Calculated properties

With HSE06 hybrid DFT, we obtain for GeSiAs2O (Cc) a theoretical bandgap energy of 1.43 eV. With DFT (PBEsol), we obtain for SnMgCu4 (P-6m2) (10 GPa) an average DOS within approximately ±0.2 eV of the Fermi level of 0.152 states/eV per atom.